First-principles data

Calculations on Au1 Ba1 Pt1 Zn2 (No. 107) with DFT (r2SCAN) yield an atomic volume of 21.9 Å³/atom.
With DFT (r2SCAN), we obtain for Al3 Au2 Sr2 (No. 12) a Drude plasma frequency of 4.32 eV, a r.m.s. Fermi speed of 5.93 ×10⁵ m/s, an electrical resistivity times electron MFP of 17.7 ×10⁻¹⁶ Ω m², a min. plasma freq. of 3.41 eV, a maximum plasma energy ħω_p of 4.81 eV and a resistivity–mean free path product along the best axis of 15.0 ×10⁻¹⁶ Ω m².
With r2SCAN+U+rVV10, we obtain for Br2 Cl1 In1 Mn1 (No. 11) an atomic volume of 29.3 Å³/atom.
With r2SCAN+rVV10, we obtain for Br6 Hg1 K2 Tl2 (No. 12) a dNN(Hg–Br) of 2.83 Å, a dNN(K–Br) of 3.23 Å and a dNN(Tl–Br) of 3.23 Å.
Calculations on Be1 K1 Sc1 Te3 (No. 63) with r2SCAN + SOC yield a r2SCAN+SOC band gap of 0.94 eV.
Calculations on Ag4 Ru1 Y5 (No. 123) with DFT (r2SCAN) yield a real relative permittivity (n² − k²) at 633 nm of -2.9 and an Im(ε) at 633 nm of 11.
With DFT (r2SCAN), we obtain for Ba1 Mg1 Pt2 Sc1 (No. 119) a dNN(Mg–Pt) of 2.72 Å, a dNN(Sc–Pt) of 2.72 Å and a dNN(Ba–Pt) of 3.43 Å.
With DFT (r2SCAN), we obtain for Al3 Ca2 Zn4 (No. 64) an unscreened intraband plasma energy of 4.26 eV, a lowest principal unscreened plasma frequency of 3.40 eV, a lowest plasmon energy of 12.80 eV, a localized surface plasmon resonance quality factor −ε1/ε2 at 633 nm of 0.71, a solar energy absorption of an opaque layer of 27 % and a visible light transmittance of a 10 nm film of 22 %.